Simulation summary

We ran r2SCAN meta-GGA on Cd substituting for Al in Sr3AlO4F [I4/mcm] (1 in 4) and found that its M$_{tot}$ per cell is 1.003 μ_B and its max. atomic spin moment m$_{s}$ is 0.196 μ_B.

We ran HLE17 on Fe incorporated on the Mo sublattice (FeMo) (site 3 of 4) in orthorhombic Mo$_{2}$SSe$_{3}$ [Pmm2] (on 1 of 8 sublattice sites) and found that its M$_{tot}$ per cell is 2.006 μ_B and its max. atomic spin moment m$_{s}$ is 2.739 μ_B.

When the neutral Sc vacancy (VSc) (site 5 of 6) in rhombohedral YSc$_{6}$InN$_{8}$ [R3m] (simulation box of 48 atoms) is calculated with MVS (remark: doubtful: the moment doesn't fit the electron count, so bands are partly filled on this k-mesh), the M$_{tot}$ per cell is 2.076 μ_B and the max. atomic spin moment m$_{s}$ is 0.339 μ_B.

We ran r2SCAN meta-GGA on Na substituting for Mg (site 1 of 2) in Mg2SiO4 [P-3m1] (1 in 12) and found that its M$_{tot}$ per cell is 1 μ_B and its max. atomic spin moment m$_{s}$ is 0.061 μ_B.

When Ge incorporated on the Bi sublattice (GeBi) in orthorhombic Mg$_{2}$BiPO$_{6}$ [Cmcm] (on 1 of 4 sublattice sites) is calculated with DFT-LDA, the M$_{tot}$ per cell is 1 μ_B and the max. atomic spin moment m$_{s}$ is 0.329 μ_B.

We ran r2SCAN meta-GGA on Pb incorporated on the Li sublattice (PbLi) (site 1 of 2) in hexagonal lithium peroxide [P6$_{3}$/mmc] (on 1 of 36 sublattice sites) and found that its M$_{tot}$ per cell is 1 μ_B and its max. atomic spin moment m$_{s}$ is 0.084 μ_B.

We ran r2SCAN meta-GGA on In incorporated on the Sr sublattice (InSr) in cubic Sr$_{6}$GeO$_{8}$ [Fm$\bar{3}$m] (8.33% In doping) (remark: doubtful) and found that its M$_{tot}$ per cell is 0.111 μ_B and its max. atomic spin moment m$_{s}$ is 0.028 μ_B.

When Sb substituting for Hg (site 2 of 2) in CuHgSeBr [Pmma] (1 in 8) is calculated with optB88-vdW (remark: doubtful: the moment doesn't fit the electron count, so bands are partly filled on this k-mesh), the M$_{tot}$ per cell is 0.545 μ_B and the max. atomic spin moment m$_{s}$ is 0.075 μ_B.

We ran r2SCAN meta-GGA on Au incorporated on the Mg sublattice (AuMg) in orthorhombic MgAl$_{2}$O$_{4}$ (magnesium aluminate) [Cmcm] (on 1 of 10 sublattice sites) and found that its M$_{tot}$ per cell is 1 μ_B and its max. atomic spin moment m$_{s}$ is 0.507 μ_B.

When Au incorporated on the Ni sublattice (Au$_{Ni}$) (site 2 of 2) in kagome-staircase nickel orthovanadate (on 1 of 6 sublattice sites) is calculated with r2SCAN+rVV10, the M$_{tot}$ per cell is 11 μ_B and the max. atomic spin moment m$_{s}$ is 1.647 μ_B.

When Ge at the P position in CaTiP2O8 [#12] (1-in-6 replacement) is calculated with TM, the M$_{tot}$ per cell is 1 μ_B and the max. atomic spin moment m$_{s}$ is 0.597 μ_B.

When Ru incorporated on the Ir sublattice (RuIr) (site 1 of 2) in tetragonal Hf$_{2}$Ir$_{2}$CoNiAl$_{2}$ [P$\bar{4}$m2] (on 1 of 8 sublattice sites) is calculated with DFT (PBEsol) (remark: doubtful), the M$_{tot}$ per cell is 3.71 μ_B.

We ran SCAN+rVV10 on the neutral Se vacancy (VSe) (site 1 of 4) in monoclinic CdZn$_{4}$Se$_{4}$Te [Cm] (simulation box of 30 atoms) and found that its M$_{tot}$ per cell is 0.000 μ_B and its max. atomic spin moment m$_{s}$ is 0.000 μ_B.

We ran DFT (PBEsol) on the neutral O vacancy (VO) (2-fold site) in monoclinic LiCa$_{2}$ReO$_{6}$ [C2/m] (simulation box of 40 atoms) (remark: doubtful: the moment doesn't fit the electron count, so bands are partly filled on this k-mesh) and found that its M$_{tot}$ per cell is 1.778 μ_B and its max. atomic spin moment m$_{s}$ is 0.284 μ_B.

We ran r2SCAN meta-GGA on a neutral Al-on-Fe antisite (AlFe) in rhombohedral Bi$_{2}$FeAlO$_{6}$ [R$\bar{3}$] (simulation box of 40 atoms) (remark: not the ground state) and found that its M$_{tot}$ per cell is 15 μ_B and its max. atomic spin moment m$_{s}$ is 4.053 μ_B.

When a neutral H interstitial (H$_{i}$) in monoclinic CsNbP$_{2}$O$_{8}$ [C2/m] (simulation box of 36 atoms) is calculated with DFT (PBEsol) (remark: doubtful), the M$_{tot}$ per cell is 1 μ_B.